Simulation summary

## amorphous InGaZnO4, Ga atom (with a share of the trapped electrons; neighbours O at 1.85, 1.86 and 1.93 Å; nearest metal Zn at 2.50 Å; 2.21 Å from the defect) at interstitial H (charge -1; as a hydroxyl; nearest metals Ga at 2.2 Å, Zn at 2.3 Å, Ga at 2.7 Å, Ga at 2.7 Å and In at 3.0 Å)
r²SCAN results
remark: a learned potential made the glass; metals trap two of the electrons, and in HSE06 such forms are almost never as stable as charge +1
gain of s electrons in the atom's sphere (relative to the same atom without the defect): 0.12